{"formula": "Cu3HgMnSbO6", "sg": "P1, No. 1", "case": "start: r²SCAN+U", "xc": "G0W0@r²SCAN+U with spin-orbit coupling", "energy separation between spin-up and spin-down CBMs from one-shot GW on r2SCAN+U with spin-orbit interaction [eV]": 0.00}